a (21-30)-oriented Hf5Al3C surface in No. 193 was studied in r2SCAN meta-GGA, where its E_vac − E_F equals 4.55 eV.

The (121) surface of ScReAl in Imma was studied in r2SCAN meta-GGA, where its E_vac − E_F equals 3.96 eV.

The (105) surface of YRh2Ge2 in I4/mmm was studied in r2SCAN meta-GGA, where its E_vac − E_F equals 4.00 eV.

Within r2SCAN meta-GGA, a (001)-oriented ordered Ta0.4Nb0.6 surface in No. 139 is found to have an E_vac − E_F of 3.62 eV.

Within r2SCAN meta-GGA, a (-111)-oriented Ni7PtSi8 surface in No. 2 (non-spin-polarized) is found to have an E_vac − E_F of 4.68 eV.

Within r2SCAN meta-GGA, the (110) surface of Zr2Pd3Cd in P4mm is found to have an E_vac − E_F of 4.27 eV.

The (10-12) surface of Nd5Ge3N in P63/mcm was studied in r2SCAN meta-GGA, where its E_vac − E_F equals 2.46 eV.

a (010)-oriented Cu2SiTe2Se surface in No. 44 was studied in r²SCAN+rVV10, where its E_vac − E_F equals 4.73 eV.

Within r2SCAN meta-GGA, the (201) surface of Nb6OsAl in Pm-3 is found to have an E_vac − E_F of 4.15 eV.

Within r2SCAN meta-GGA, a (111)-oriented B33 HfPt surface is found to have an E_vac − E_F of 4.12 eV.

Within r2SCAN meta-GGA, a (10-11)-oriented Lu5Ga3 surface in No. 193 is found to have an E_vac − E_F of 3.16 eV.

Within r2SCAN meta-GGA, a (111)-oriented TaPd6Zn surface in No. 123 is found to have an E_vac − E_F of 4.65 eV.

Within r2SCAN meta-GGA, a (100)-oriented Rh2HfGa surface in No. 139 is found to have an E_vac − E_F of 4.25 eV.

a (01-13)-oriented AcHf2N3 surface in No. 164 was studied in r2SCAN meta-GGA, where its E_vac − E_F equals 2.27 eV.

Within r2SCAN meta-GGA, a (01-12)-oriented Sm2Rh3Ge surface in No. 166 is found to have an E_vac − E_F of 3.56 eV.

a (111)-oriented Ca2AgGa7 surface in No. 115 was studied in r2SCAN meta-GGA, where its E_vac − E_F equals 3.95 eV.

Within r2SCAN meta-GGA, a (30-31)-oriented Fe3InGe2 surface in No. 191 is found to have an E_vac − E_F of 4.37 eV.

Within r²SCAN+rVV10, a (010)-oriented AgGe2Te3 surface in No. 71 is found to have an E_vac − E_F of 4.75 eV.

Within r²SCAN+rVV10, a (010)-oriented Cu2InTe3 surface in No. 9 is found to have an E_vac − E_F of 5.26 eV.

Within r2SCAN meta-GGA, the (0001) surface of Mg2IrAl in P63/mmc is found to have an E_vac − E_F of 3.13 eV.

Within r2SCAN meta-GGA, a (151)-oriented La2TlN surface in No. 63 is found to have an E_vac − E_F of 2.62 eV.

Within r2SCAN meta-GGA, a (131)-oriented ScMg5 surface in No. 65 is found to have an E_vac − E_F of 3.77 eV.

a (110)-oriented PdPt4 surface in No. 87 was studied in r2SCAN meta-GGA, where its E_vac − E_F equals 5.04 eV.

The (131) surface of Sr2Pd4Zn5 in Fmmm was studied in r2SCAN meta-GGA, where its E_vac − E_F equals 3.47 eV.

Within r2SCAN meta-GGA, a (01-2)-oriented MnFe4Ga surface in No. 2 is found to have an E_vac − E_F of 3.96 eV.

a (112)-oriented CaPt2AlSi surface in No. 129 was studied in r2SCAN meta-GGA, where its E_vac − E_F equals 3.98 eV.

a (112)-oriented TaNiGe surface in No. 62 (non-spin-polarized) was studied in r2SCAN meta-GGA, where its E_vac − E_F equals 4.76 eV.

Within r2SCAN meta-GGA, the (011) face of lautite (CuAsS) is found to have an E_vac − E_F of 5.08 eV.

Within r2SCAN meta-GGA, the (116) surface of Ti4GaSi7 in I-4m2 is found to have an E_vac − E_F of 4.40 eV.

The (114) surface of La3Ni4P4 in Immm (no spin) was studied in r2SCAN meta-GGA, where its E_vac − E_F equals 3.13 eV.

a (110)-oriented L12 TaRh3 surface was studied in r2SCAN meta-GGA, where its E_vac − E_F equals 4.26 eV.

a (112)-oriented CuAl2-type Ta2Ni surface (non-spin-polarized) was studied in r2SCAN meta-GGA, where its E_vac − E_F equals 4.30 eV.